Crystal; Space group; Case; Functional; Remark; Result
alpha-lead dioxide; -; lead-site bismuth, site fraction 1/8; HSE06 hybrid DFT; doubtful: it includes the strain energy of another functional's geometry; energy of substitution -0.5 eV
K₂BC₃N₃; Fdd2; nitrogen-site selenium (4-fold site), site fraction 1/12; BEEF-vdW; -; "net spin magnetisation per cell 1 μ_B; highest spin magnetic moment among all atomic sites 0.360 μ_B"